Calculated properties

added Pd atom in a-HfO2, q = +2, midgap Fermi level, mean over the most stable site in each supercell
functional: r2SCAN+rVV10 on r2SCAN geometries
remark: not checked against measurements; a learned potential made the glass; the glass settled further in some cells
solution energy with respect to elemental bulk Pd: 2.40 eV
solution energy referenced to the isolated Pd atom: -2.04 eV

copper impurity diffusion along the Σ7 [-111](321) STGB of FCC rhodium
functional: DFT (PBEsol)
remark: the same calculation in r2SCAN missed its lab check
diffusion barrier of the Cu_RhV_Rh pair along [-111]: 0.99 eV
diffusion barrier of the Cu_RhV_Rh pair along [1-45]: 0.99 eV
migration activation energy E_m of interstitial(cy) Cu parallel to [-111]: 1.80 eV

ZrO2 (polar orthorhombic, No. 29) doped with Y on 6.25% of cation sites and H on 3.12% of anion sites, fully relaxed, one Zr30Y2O62H2 SQS, lowest unconstrained polarization switching pathway found for 32 f.u.
functional: r2SCAN+rVV10
transition-state cell volume normalized per cation site: 34.19 Å³
calculated bandgap (at the transition state): 4.51 eV

amorphous SiO2 with a surface OH density of 4.1 nm⁻², F atom (in a molecule with no bond to the surface; bonded to C; one of 6 alike) of intact adsorbed hexafluoroacetylacetone (enol), adsorbed at a surface density of 0.69 × 10¹⁴ per cm²
functional: HSE06 ΔSCF on r2SCAN+rVV10 geometries
remark: not checked against measurements; one small patch, and a learned potential made the glass; the surface is metastable, as it has a lower form
F 1s chemical shift relative to F bonded to C in gas-phase Hhfac, mean over 6 alike atoms: -0.56 eV

amorphous indium-zinc oxide (2:1 In:Zn), O atom (bonded to 2 In and 1 Zn; 2.91 Å from the defect) at an O vacancy (charge 0; the missing O was bonded to 3 In and 1 Zn; nearest metals Zn at 1.8 Å, In at 1.8 Å, In at 2.5 Å, In at 2.7 Å and Zn at 3.8 Å)
functional: LAK on r2SCAN geometries
remark: such values missed their lab check; a learned potential made the glass
NQCC C_Q for ¹⁷O: 5.11 MHz

reaction Co(acac)2(g) + 2 SiH2I2(g) → CoSi2(s) + 3/2 CH3CCC(CH3)O(g) + 5/2 CO(g) + 5/2 H2(g) + 4 HI(g), acac: acetylacetonate
functional: rev-vdW-DF2
remark: this method missed its lab check, putting depositions too far uphill
ΔE_el for the reaction: 7.57 eV
ΔG_rxn (200 °C, each gas at 1 bar): 1.36 eV
ΔG_rxn (300 °C, each gas at 1 bar): 0.27 eV
ΔG_rxn (400 °C, each gas at 1 bar): -0.83 eV

InGaZnO4 (amorphous, quench rate = 3 K/ps), In atom (neighbours O at 2.11, 2.13, 2.17, 2.20, 2.28 and 2.44 Å; nearest metal Zn at 3.05 Å; 2.27 Å from the defect) at an O vacancy (charge +2; the missing O was bonded to 2 In and 2 Zn; nearest metals Zn at 2.1 Å, In at 2.2 Å, In at 2.3 Å, Zn at 2.5 Å and Ga at 2.7 Å)
functional: r2SCAN meta-GGA
remark: such values missed their lab check, which had only other elements; a learned potential made the glass; includes a lasting rearrangement of the glass; the sign means little, as η is near 1
C_Q(¹¹⁵In): 135 MHz
η (EFG): 0.93

an O vacancy near the interface of HfSiO4 on Si(001), 0.7 Å into the amorphous HfSiO4 from interface 2, the lower (001) face of Si against HfSiO4, total charge +1, reaction: H in the O vacancy → the vacancy + H on a nearby anion
functional: r2SCAN meta-GGA
remark: one path at one site in one model; only H's modes are counted; not checked against measurements
zero-point energy correction to the forward activation energy, with hydrogen: -0.066 eV
ZPE(TS) − ZPE(initial state), D isotope: -0.047 eV
ΔZPE of the reverse barrier with hydrogen: -0.165 eV
zero-point energy correction to the reverse barrier for deuterium: -0.117 eV
change in reaction energy due to zero-point energy, for hydrogen: 0.099 eV
difference in zero-point energy between products and reactants, with deuterium: 0.070 eV

bare In0.5Ga0.5As(110), O atom (bonded to H and C; donating an H bond to O) of intact adsorbed acetylacetone (enol), coverage 0.69 per nm²
functional: r2SCAN on r2SCAN+rVV10 geometries
remark: the alloy is an ordered stand-in; less sure, as electrons probably drifted into a level that the hole pulls down
O Bader charge (core-hole state, incl. hole charge): -0.77 e
gain in QTAIM electron population of the adsorbate due to the core hole (exaggerates the charge transfer): 0.29

the reaction Al(CH3CH(CH2)CH3)3* + RuF5* → Al(CH3CH(CH2)CH3)3F* + RuF4* on Al/Ru-terminated RuAl(110)
functional: RPBE//rev-vdW-DF2
remark: close to its periodic image, so may depend on the cell's size; further bonds break past the saddle
activation energy relative to the separately adsorbed reactants: 0.73 eV

fluorinated monoclinic HfO2(001), with 7.6 bridging F per nm², O atom (bonded to C; one of 4 alike) of intact adsorbed Mo(CO)6, coverage 0.95 per nm²
functional: PBEsol ΔSCF on r2SCAN+rVV10 geometries
remark: not checked against measurements; one of several forms of this termination; the surface is metastable, as it has a lower form
shift in O 1s binding energy from O bonded to C in gaseous hexacarbonylmolybdenum: 0.04 eV

the gas-phase protolysis IrCl(CO)3 + HI → IrI(CO)3 + HCl
functional: CCSD(T)//ωB97X-D3(BJ)
remark: the same calculation in ωB97M-V missed its lab check on activation energies; its basis overbinds saddles with such heavy atoms, so the barrier is probably too low
ΔH‡(298 K) relative to separated reactants on the singlet surface: 19.4 kJ/mol

OH/H-terminated GaN(10-10) (OH on every top Ga, H on every top N) with 6.1 HF nm⁻² adsorbed, 0.99 nm² slab cell
functional: r2SCAN+rVV10
remark: a rebuilt layer, which a real surface needn't reach
highest occupied state of the slab's upper half relative to the vacuum level: -5.98 eV
vacuum-referenced CBM projected on the upper half of the slab: -3.10 eV

the reaction Pt(CH3)2(cod)(g) + 25/4 O2(g) → Pt(s) + 10 CO(g) + 13/2 H2(g) + 5/2 H2O(g), cod: 1,5-cyclooctadiene
functional: r2SCAN+rVV10//rev-vdW-DF2
remark: this method missed its lab check, putting depositions too far uphill
ΔE_el for the reaction: -11.38 eV
ΔG_rxn (200 °C, each gas at 1 bar): -21.25 eV
ΔG_rxn (300 °C, each gas at 1 bar): -22.97 eV
ΔG_rxn (400 °C, each gas at 1 bar): -24.69 eV

hydroxylated m-ZrO2(-111) at a bridging OH coverage of 4.5 nm⁻², P atom (in ClP; bonded to Cl, and to 2 O of the surface) of reacted PCl3 (split into ClP (on O) and 2 × Cl (on Zr)), adsorbed at a surface density of 0.75 × 10¹⁴ per cm²
functional: r2SCAN ΔSCF on r2SCAN+rVV10 geometries
remark: not checked against measurements; other products may be lower
shift in P 2p3/2 core ionisation energy relative to phosphorus attached to 3 Cl in PCl3 gas: -2.40 eV
initial-state component of the P 2p3/2 binding energy shift with respect to P coordinated by 3 Cl atoms in gaseous PCl3: -1.04 eV
P 2p3/2 BE shift due to final-state effects, referenced to P with 3 bonded Cl neighbors in PCl3 vapor: -1.36 eV

amorphous phase of In-Ga-Zn-O with 1:1:4 cation stoichiometry, O atom (bonded to 2 In and 2 Zn; 2.49 Å from the defect) at interstitial H (charge -1; as a hydroxyl; nearest metals Zn at 2.5 Å, In at 2.6 Å, Zn at 2.9 Å, In at 2.9 Å and Zn at 3.4 Å)
functional: r2SCAN meta-GGA
remark: not checked against measurements; a learned potential made the glass; metals trap two of the electrons, and in HSE06 such forms are almost never as stable as charge +1; includes a lasting rearrangement of the glass; without the cell's charged background, about 0.2 eV higher per unit of positive charge; with the core hole its sign may differ
O 1s binding energy shift in the initial-state approximation, relative to the O mean in the pristine film: -0.39 eV
initial-state oxygen 1s core-electron binding energy minus that of the same atom without the defect: -0.41 eV

monolayer of MoS2 with S replaced by Cl at 2.9 per nm², recoil ejection of MoCl from the surface, single trajectory, E_recoil = 14.76 eV, MoCl with its bridging ligands kicked collectively along the outward normal, 4 Mo–S + 1 Mo–Cl + 2 Cl–Mo bonds to the surface, Mo depth 1.90 Å below the top atom, cell area 1.40 nm², 0 K, leaving fragment = kicked atoms + ligands still attached − any lost
functional: r2SCAN molecular dynamics
spin moment integrated in the departing fragment's atomic spheres at 125.67 fs: 3.48 μB
spin moment integrated in the departing fragment's atomic spheres at 151.87 fs: 3.74 μB
spin moment integrated in the departing fragment's atomic spheres at 183.35 fs: 3.65 μB
spin moment integrated in the departing fragment's atomic spheres at 230.36 fs: 3.41 μB
spin moment integrated in the departing fragment's atomic spheres at 287.92 fs: 2.88 μB
spin moment integrated in the departing fragment's atomic spheres at 351.61 fs: 2.78 μB

amorphous In-Ga-Zn oxide (In:Ga:Zn = 2:1:2), O atom (bonded to 1 In, 1 Ga and 2 Zn; 3.32 Å from the defect) at interstitial H (charge +1; as a hydroxyl; nearest metals In at 2.6 Å, Zn at 2.7 Å, In at 2.7 Å, Ga at 2.7 Å and In at 3.0 Å)
functional: r2SCAN meta-GGA
remark: not checked against measurements; a learned potential made the glass; without the cell's charged background, about 0.2 eV higher per unit of positive charge; with the core hole its sign may differ
O 1s binding energy shift in the initial-state approximation, relative to the O mean in the pristine film: 0.34 eV
initial-state oxygen 1s core-electron binding energy minus that of the same atom without the defect: 0.13 eV

CuCl(110), ligand transfer Cl* + Zn(CH3)2 → CH3* + ZnCl(CH3), which hands CH3 to a top Cu atom (originally bonded to 3 Cl), 1.60 nm² cell
functional: transition-state theory on r2SCAN+rVV10
remark: this method missed its lab check on barriers; a lower path may exist; the products lie above the transition state; the whole slab distorted, so it may not be the real surface
log10 of the reaction rate per free site (s⁻¹) from the gas at 1 Torr and 150 °C: 1.1
log10 of the reaction rate per free site (s⁻¹) from the gas at 1 Torr and 250 °C: 1.1
log10 of the reaction rate per free site (s⁻¹) from the gas at 1 Torr and 350 °C: 1.2
common logarithm of the elementary-step rate constant in s⁻¹ at 150 °C, referenced to the adsorbed state: 3.7
common logarithm of the elementary-step rate constant in s⁻¹ at 250 °C, referenced to the adsorbed state: 5.6
common logarithm of the elementary-step rate constant in s⁻¹ at 350 °C, referenced to the adsorbed state: 6.9

Ca/Si co-substituted wurtzite AlN with cation-site fractions of 16.7% Ca and 16.7% Si, uniform switching path through layered-hexagonal, (0001) film, ε_biax = +2%, one quasirandom Al32Ca8Si8N48 cell
functional: r2SCAN+rVV10
remark: this method missed its lab check; real films switch at far lower fields
forward-switching intrinsic E_c, from the steepest gradient of the energy–polarization path: 34.0 MV/cm
intrinsic E_c from the steepest slope of the path (backward): 34.9 MV/cm

bixbyite Y2O3, O_i center, total spin moment of 1 μB in the -1 charge state and 0 μB in the -2 charge state
functional: HSE06 hybrid DFT
remark: one charge is never the lowest (negative U)
mass-weighted lattice relaxation ΔQ between the -1 and -2 charge states: 3.20 amu^½ Å
largest atom displacement on changing charge state, -1/-2: 0.18 Å

Si(100)-(2×1), with one NH2 and one H on each dimer, and every NH2 on the same side of the row, Si atom (bonded to 3 Cl and Si, and to N of the surface) of intact adsorbed Si2Cl6, coverage 0.85 per nm²
functional: r2SCAN ΔSCF on r2SCAN+rVV10 geometries
remark: its lab check passed, but had no case like this
Si 2p3/2 core-level binding energy (CLBE, from the surface's pre-adsorption vacuum level, aligned to one measured peak): 106.72 eV
Si 2p3/2 chemical shift referenced to the substrate's own Si 2p3/2 line: 3.47 eV
Si 2p3/2 BE shift from the substrate line (initial-state part only): 2.40 eV
screening component of the substrate-referenced silicon 2p3/2 binding-energy shift: 1.07 eV

amorphous Ga-Zn oxide (Ga:Zn = 1:1), Ga atom (bonded to 5 O; 3.63 Å from the defect) at interstitial H (charge -1; as H on metal; nearest metals Zn at 1.6 Å, Zn at 2.0 Å, Zn at 3.2 Å, Ga at 3.2 Å and Zn at 3.5 Å)
functional: r2SCAN meta-GGA
remark: such values missed their lab check; a learned potential made the glass; usually not the lowest form at this charge; the sign means little, as η is near 1
⁷¹Ga quadrupole coupling C_Q (eQV_zz/h): -16.4 MHz
η (EFG): 0.96

amorphous SiO2 containing one OH for every six silicon atoms (simulated as Si36O75H6), one Cl2 molecule, min.-energy site, 1 cell, d(center–nearest atom) = 3.23 Å in pristine glass, min. contact d(Cl···H) = 2.95 Å
functional: r2SCAN+rVV10
remark: not checked against measurements; the glass is a bond-switching model
gas insertion energy E_ins (w.r.t. the free gas, negative for binding): -0.60 eV
ZPE term in the dissolution energy: 0.02 eV